Simulation summary

When the (110) facet of LaYAgZn in F-43m (15.5 Å film) is calculated with r²SCAN+SOC (remark: doubtful: it includes the strain energy of another functional's geometry), the surface formation energy is 0.9 J/m^2.
When the (11-20) surface of RbK5P2 in P3m1 (8.5 Å film) is calculated with DFT-r2SCAN, the surface formation energy is 0.3 J/m^2.
We ran DFT-r2SCAN on the (11-20) surface of Cs2PbF6 in P-3m1 (6.4 Å film) and found that its surface formation energy is 0.3 J/m^2.
We ran N12 on the (110) facet of Sr2In3Bi2 in C2/m (4.7 Å film) (remark: doubtful: it includes the strain energy of another functional's geometry) and found that its surface formation energy is 0.4 J/m^2.
We ran DFT (LDA) on the (010) facet of TaRh2 in Cmmm (17.9 Å film) (remark: doubtful: it includes the strain energy of another functional's geometry) and found that its surface formation energy is 3.1 J/m^2.
When the (001) surface of WIr8 in I4/mmm (5.8 Å film) is calculated with DFT (LDA) (remark: doubtful: it includes the strain energy of another functional's geometry), the surface formation energy is 4.2 J/m^2.
When the (10-11) facet of Na2Li2PbSb2 in R-3m (8.4 Å film) is calculated with DFT-PBEsol, the surface formation energy is 0.5 J/m^2.
We ran r²SCAN+D3(BJ)-ATM on the (110) facet of BaIrIn2 in Cmcm (12.3 Å film) and found that its surface formation energy is 1.1 J/m^2.
When the (11-20) surface of MgSc2N in P63/mmc (8.0 Å film) is calculated with DFT-PBEsol, the surface formation energy is 1.4 J/m^2.
We ran PET-OMat-S (machine-learned potential) on the (100) facet of D022 vanadium trialuminide (3.7 Å film) and found that its surface formation energy is 1.8 J/m^2.
When the (110) surface of Sc5IrPt4 in P4/mmm (9.3 Å film) is calculated with DFT-PBEsol, the surface formation energy is 1.4 J/m^2.
Experimentally, Ga (Cmce) has a mean surface energy of 0.77 J/m² (293 K). We ran DFT-HSE06 on the (110) surface of Ga-III in I4/mmm (10.0 Å film) (remark: doubtful: it includes the strain energy of another functional's geometry) and found that its surface formation energy is 0.6 J/m^2.
When the (100) facet of Au2Cu8Si in C2/m (12.7 Å film) is calculated with HISS (remark: doubtful: it includes the strain energy of another functional's geometry), the surface formation energy is 1.4 J/m^2.
We ran HSEsol+SOC on the (10-10) facet of NbAu2 in P6/mmm (12.0 Å film) (remark: doubtful: it includes the strain energy of another functional's geometry) and found that its surface formation energy is 2.5 J/m^2.
We ran DFT-HSE06 on the (11-20) facet of BaLa2Co in P-3m1 (4.1 Å film) (remark: doubtful: it includes the strain energy of another functional's geometry) and found that its surface formation energy is 0.7 J/m^2.
We ran DFT-PBEsol on the (001) facet of La3Pt4Ge2 in C2/m (16.5 Å film) and found that its surface formation energy is 0.9 J/m^2.
When the (11-20) facet of Zr2In in P6_3/mmc (10.0 Å film) is calculated with LDA (VWN) (remark: doubtful: it includes the strain energy of another functional's geometry), the surface formation energy is 1.7 J/m^2.
When the (100) facet of LaTaGe in P4/nmm (10.1 Å film) is calculated with DFT-r2SCAN, the surface formation energy is 1.6 J/m^2.
We ran PBEsol+D3 on the (11-20) facet of ordered Mg0.5Zn0.5S in P3m1 (9.7 Å film) (remark: doubtful: it includes the strain energy of another functional's geometry) and found that its surface formation energy is 0.7 J/m^2.
When the (110) facet of RhAu2Zn3 in P4/mmm (4.3 Å film) is calculated with GAM (remark: doubtful: it includes the strain energy of another functional's geometry), the surface formation energy is 1.0 J/m^2.
We ran r²SCAN+SOC on the (100) facet of K2SnBr4 in C2/m (6.2 Å film) (remark: doubtful: it includes the strain energy of another functional's geometry) and found that its surface formation energy is 0.2 J/m^2.
We ran DFT (LDA) on the (10-11) surface of PbMn2Cl6 in P-31m (12.4 Å film) (remark: doubtful: it includes the strain energy of another functional's geometry) and found that its surface formation energy is 0.3 J/m^2.
We ran EAM (force field) on the (10-10) facet of Au5Al in P-62m (12.9 Å film) and found that its surface formation energy is 1.2 J/m^2.
When the (101) facet of CaRhAsF in P4/nmm (10.8 Å film) is calculated with SOGGA (remark: doubtful: it includes the strain energy of another functional's geometry), the surface formation energy is 0.9 J/m^2.